Computed values

At the r2SCAN level, Mg₃MnO₄(100) in I4/mmm (film thickness 6.4 Å) (remark: not the ground state) shows an ionization potential (IP) of 2.47 eV.
According to LDA, Rb₂ReI₆(111) in Fm3̄m (film thickness 19.4 Å) (remark: not the ground state) has an ionization potential (IP) of 5.41 eV.